Simulation summary

Calculations on the jump of one solute Ga atom into a neighboring Au vacancy in Au (Fm-3m) (2.92 Å jump with fractional vector 0, 0.5, 0.5) with RPBE (remark: not checked against measurements) yield a forward hop barrier of 0.10 eV. Calculations on the V solute–vacancy exchange jump into a neighboring Ir site of cubic Ir (Fm3̄m) (hop length 2.72 Å, hop vector (0, 0.5, 0.5) in units of the lattice vectors a, b, c) with PBEsol (remark: not checked against measurements; not relaxed in its magnetic state) yield a forward hop barrier of 2.17 eV. With PBEsol, we obtain for the jump of one host Al atom into a neighboring Al vacancy in Ni5Al3 (Cmmm) (2.78 Å jump with fractional vector 0, -0.28, 0.5, from the 2b Al site to the 4j Al site, with the a axis shorter than b) (remark: not checked against measurements) a forward hop barrier of 1.03 eV and a migration energy of the reverse jump, Em,rev of 1.50 eV. With PBEsol, we obtain for the hop of a host Al atom into an adjacent Al vacancy in monoclinic Al₈Mo₃ (C2/m) (Al(4i) → equivalent Al site, each with nearest neighbor Al at 2.65 Å, jump distance 2.65 Å, fractional displacement (-0.04, -0.5, 0.18), cell angle β = 101°) (remark: not checked against measurements) a forward hop barrier of 0.53 eV. With PBEsol, we obtain for the hop of a host Si atom into an adjacent Si vacancy in rhombohedral CaSi₂ (R3̄m) (2.43 Å hop between symmetry-equivalent Si sites (Wyckoff 6c, shortest bond Si–Si 2.43 Å), jump vector (-0.33, 0.33, -0.03) in fractional coordinates) (remark: not checked against measurements) a forward hop barrier of 0.47 eV. Calculations on the jump of one solute Sn atom into a neighboring W vacancy in W (Im-3m) (2.74 Å jump with fractional vector 0.5, 0.5, 0.5) with RPBE (remark: not checked against measurements) yield a forward hop barrier of 0.39 eV. With r2SCAN, we obtain for the vacancy-mediated jump of one Hf solute atom into an adjacent vacant Rh site in cubic Rh (Fm3̄m) (hop length 2.69 Å, hop vector (0, 0.5, 0.5) in units of the lattice vectors a, b, c) (remark: not checked against measurements) a forward hop barrier of 1.05 eV. Calculations on the hop of a host Al atom into an adjacent Al vacancy in cubic ScAl (Pm3̄m) (hop length 3.37 Å, hop vector (1, 0, 0) in units of the lattice vectors a, b, c) with RPBE (remark: not checked against measurements; may depend on the cell's size; the crystal distorts easily, so it may depend on the cell) yield a forward hop barrier of 2.38 eV. Calculations on the vacancy-mediated jump of one Rh solute atom into an adjacent vacant Nb site in cubic Nb (Im3̄m) (hop length 2.86 Å, hop vector (0.5, 0.5, 0.5) in units of the lattice vectors a, b, c) with RPBE (remark: not checked against measurements) yield a forward hop barrier of 1.14 eV. Calculations on the hop of a host Si atom into an adjacent Si vacancy in orthorhombic ZrSi₂ (Cmcm) (jump distance 3.47 Å, (Δx, Δy, Δz) = (0, 0.2, -0.5) fractional, start: Si on 4c, dNN(Si-Si) = 2.39 Å, end: Si on 4c, dNN(Si-Si) = 2.60 Å) with RPBE (remark: not checked against measurements) yield a forward hop barrier of 1.16 eV and a migration energy of the reverse jump, Em,rev of 1.56 eV. With PBEsol, we obtain for the hop of a host Ru atom into an adjacent Ru vacancy in orthorhombic Ru₂Si (Pnma) (jump distance 2.75 Å, (Δx, Δy, Δz) = (-0.35, 0, 0.28) fractional, start: Ru on 4c, dNN(Ru-Si) = 2.45 Å, end: Ru on 4c, dNN(Ru-Si) = 2.44 Å) (remark: not checked against measurements; may depend on the cell's size) a forward hop barrier of 1.98 eV and a migration energy of the reverse jump, Em,rev of 1.77 eV. Calculations on the hop of a host Al atom into an adjacent Al vacancy in monoclinic CuAl (C2/m) (jump distance 2.9 Å, (Δx, Δy, Δz) = (0.25, 0, 0.01) fractional, symmetry-equivalent Al 4i start and end sites, dNN(Al-Cu) = 2.50 Å, lattice angle β = 125°) with PBEsol (remark: not checked against measurements) yield a forward hop barrier of 0.76 eV. With RPBE, we obtain for the vacancy-mediated jump of one Ga solute atom into an adjacent vacant Ag site in cubic Ag (Fm3̄m) (hop length 2.9 Å, hop vector (0, 0.5, 0.5) in units of the lattice vectors a, b, c) (remark: not checked against measurements) a forward hop barrier of 0.24 eV. Calculations on the jump of one host Al atom into a neighboring Al vacancy in Al2Ti (Cmmm) (2.88 Å jump with fractional vector 0, -0.17, 0.5, from the 2b Al site to the 4j Al site, with the a axis shorter than b) with r2SCAN (remark: not checked against measurements) yield a forward hop barrier of 1.16 eV and a migration energy of the reverse jump, Em,rev of 1.75 eV. With PBEsol, we obtain for the hop of a host Al atom into an adjacent Al vacancy in tetragonal Al₃Ti (I4/mmm) (D0_22 phase, 2.87 Å hop of Al from Wyckoff position 2b to Wyckoff position 4d, jump vector (0, -0.5, -0.25) in fractional coordinates) (remark: not checked against measurements) a forward hop barrier of 0.93 eV and a migration energy of the reverse jump, Em,rev of 1.18 eV. Calculations on the hop of a host Si atom into an adjacent Si vacancy in orthorhombic HfSi₂ (Cmcm) (2.39 Å hop between symmetry-equivalent Si sites (Wyckoff 4c, shortest bond Si–Si 2.39 Å), jump vector (0, -0.11, -0.5) in fractional coordinates) with PBEsol (remark: not checked against measurements) yield a forward hop barrier of 0.34 eV. Calculations on the hop of a host Li atom into an adjacent Li vacancy in cubic Al₃Li (Pm3̄m) (hop length 4 Å, hop vector (1, 0, 0) in units of the lattice vectors a, b, c) with RPBE (remark: not checked against measurements) yield a forward hop barrier of 2.05 eV. Calculations on the vacancy-mediated jump of one Ge solute atom into an adjacent vacant Mo site in cubic Mo (Im3̄m) (hop length 2.73 Å, hop vector (0.5, 0.5, 0.5) in units of the lattice vectors a, b, c) with PBEsol (remark: not checked against measurements) yield a forward hop barrier of 0.30 eV. Calculations on the hop of a host Os atom into an adjacent Os vacancy in tetragonal Os₂Al₃ (I4/mmm) (hop length 3.11 Å, hop vector (0, -1, 0) in units of the lattice vectors a, b, c) with PBEsol (remark: not checked against measurements) yield a forward hop barrier of 3.43 eV. Calculations on the vacancy-mediated jump of one Cu solute atom into an adjacent vacant Ta site in cubic Ta (Im3̄m) (hop length 2.86 Å, hop vector (0.5, 0.5, 0.5) in units of the lattice vectors a, b, c) with r2SCAN (remark: not checked against measurements) yield a forward hop barrier of 0.78 eV. Calculations on the vacancy-mediated jump of one Re solute atom into an adjacent vacant Ru site in hexagonal Ru (P6₃/mmc) (hop length 2.64 Å, hop vector (0.33, 0.67, 0.5) in units of the lattice vectors a, b, c) with PBEsol (remark: not checked against measurements) yield a forward hop barrier of 2.42 eV. With r2SCAN, we obtain for the hop of a host Mo atom into an adjacent Mo vacancy in cubic Mo₃Al (Pm3̄n) (hop length 2.47 Å, hop vector (0.5, 0, 0) in units of the lattice vectors a, b, c) (remark: not checked against measurements) a forward hop barrier of 1.51 eV. Calculations on the vacancy-mediated jump of one Re solute atom into an adjacent vacant Cu site in cubic Cu (Fm3̄m) (hop length 2.53 Å, hop vector (0, 0.5, 0.5) in units of the lattice vectors a, b, c) with RPBE (remark: not checked against measurements; not relaxed in its magnetic state) yield a forward hop barrier of 1.04 eV. With RPBE, we obtain for the jump of one solute Re atom into a neighboring Al vacancy in Al (Fm-3m) (2.83 Å jump with fractional vector 0, 0.5, 0.5) (remark: not checked against measurements; may depend on the cell's size) a forward hop barrier of 2.12 eV.